DFT results

[ωB97M-V//r2SCAN+rVV10] amorphous SiO2 with an areal OH density of 4.1 groups/nm², reaction O-Si(nPr)(OMe)2* + H2O → O-Si(nPr)(OH)(OMe)* + MeOH (co-reactant's ligand exchange; following O-H* + Si(nPr)(OMe)3 → O-Si(nPr)(OMe)2* + MeOH; the grafted Si is bonded to one O of the surface), 1.45 nm² cell (remark: r2SCAN+rVV10 missed its lab check on barriers; one patch of a glass that a learned potential made): activation barrier relative to the adsorbed state = 1.08 eV, relative energy of the transition state (zero = separated reactants) = 0.75 eV, activation energy of the reverse reaction starting from the adsorbed products = 0.90 eV, energetic span of the reaction path, desorption included (largest rise from any state to a later one) = 1.08 eV